First-principles data

DFT (r2SCAN) predicts that AuCuLa2 [Pmc2_1] has a stiffness coefficient c11 of 89.9 GPa, a stiffness coefficient c12 of 48.2 GPa, a stiffness coefficient c13 of 44.6 GPa, a stiffness coefficient c22 of 90.9 GPa, a stiffness coefficient c23 of 55.3 GPa and a stiffness coefficient c33 of 80.1 GPa.
DFT (r2SCAN) predicts that CoY2S [Cmcm] has a dNN(Co–Co) of 2.24 Å and a closest Y–S contact distance of 2.73 Å.
DFT (r2SCAN) predicts that Sc6Ge2Te3S [C2/m] (remark: metallic, and in good metals electrons carry most of the heat) has a bulk-to-shear modulus ratio of 1.52, a longitudinal wave velocity of 5.31 km s⁻¹, a shear wave velocity of 3.14 km s⁻¹, an average sound velocity of 3.48 km s⁻¹, a Debye temperature of 366 K and a minimum lattice thermal conductivity of 0.80 W m⁻¹ K⁻¹.
DFT (r2SCAN) predicts that LuP3O9 [Cc] has a theoretical min. direct gap of 6.34 eV.